When ordered MnS0.5Te0.5 (space group R3m) (applied [0001]–[11-20] shear of +2.25%) is calculated with SevenNet-l3i5 (machine-learned potential), the energy relative to the unstrained cell is 0.453 meV/atom and the shear stress is 0.244 GPa.
We ran PBE+U on V3AsO7 (space group R3m) and found that its lattice constant a is 8.226 Å and its lattice constant c is 7.246 Å.
When AlIn3PAs3 (space group Pm) is calculated with LAK, the mean electron mass is 0.08 m_e.
When InAu7O4 (space group C2/m) is calculated with r2SCAN, the energy of formation is -0.07 eV/atom.
We ran PBEsol on PdAg2ZnAl4 (space group Amm2) (-1.6% (010) biaxial strain) and found that its volume is 15.6 Å³/atom.
When Mn4HgO8 (space group C2/m) is calculated with MACE-MPA-0 (machine-learned potential) (remark: doubtful; without LO-TO splitting), the top optical phonon is 518 cm-1.
When Li2PtOsO6 (space group R-3) is calculated with PBE, the calculated band gap is 0.00 eV.
We ran SevenNet-0 (machine-learned potential) on NbMoCSi (space group P3m1) (ordered P3m1 structure with 57% unlike-atom pairs) and found that its energy of formation is -0.33 eV/atom.
When HfFe6Al6 (space group Immm) is calculated with PBE, the largest spin moment on one atom is 1.780 μB.
When HfWTiN3 (space group Imm2) is calculated with WC, the calculated band gap is 0.00 eV.
We ran PBEsol on ThCo2H2 (space group P6/mmm) and found that its energy of formation is -0.31 eV/atom.
We ran HSE06@PBE on AlBAs2 (space group R3m) (uniaxial [1-100] strain of +2.4%) and found that its calculated smallest direct gap is 0.966 eV.
We ran GFN1-xTB (tight binding) on Sn2PbSi5 (space group Cmm2) and found that its bulk modulus is 69 GPa.
When AuNiIn (space group P6_3/mmc) is calculated with SevenNet-0 (machine-learned potential) (remark: without LO-TO splitting), the top optical phonon is 148 cm-1.
When an isolated sheet of boron nitride (BN) (under an in-plane biaxial strain of +1.5%) is calculated with Tersoff (force field), the lowest optical phonon at the zone centre (negative if imaginary) is 891.1 cm⁻¹.
We ran PBE+D3(BJ) on TaWSe2Te2 (space group P3m1) and found that its density of states within about 0.2 eV of the Fermi level is 0.536 states/eV per atom.